crystal & symmetry & functional & energy of mixing from CsSnSb and CsPbSb in the P3m1 structure [meV/atom] \\
\hline
PbSnCs₂Sb₂ & Pm, no. 6 & r2SCAN+rVV10 & 0.950 \\